Calculated properties

Crystal  Method  Remark  Barrier to pass through the sheet from where it lands (from above) [eV]  Barrier to pass through the sheet from where it lands (from below) [eV]
one Sb atom on free-standing monolayer GaS with one S vacancy in the upper face  r2SCAN+rVV10  not checked against measurements; may not be converged  4.03  1.33